Calculated properties

formula & space group & system & functional & remark & result \\
\hline
AlVO4 & I-4 & Mo on V's site & r2SCAN with HSE06 band edges & - & FWHM at 300 K of the luminescence from hole capture by a centre of charge 0 0.81 eV \\
olivine Mg2SiO4 & - & F atom occupying an O lattice site, site 8d at 0.16 0.53 0.28 & r2SCAN with HSE06 band edges & - & FWHM at 300 K of the luminescence from hole capture by a centre of charge -1 0.90 eV \\
beta-Si3N4 & P63/m & Ag on Si's site & DD-RSH-CAM & - & FWHM at 300 K of the luminescence from hole capture by a centre of charge -3 0.65 eV \\
CuAu-I Ga0.5Al0.5As & - & Ga vacancy & r2SCAN with HSE06 band edges & further charges may be stable & FWHM at 300 K of the luminescence from hole capture by a centre of charge -3 0.19 eV \\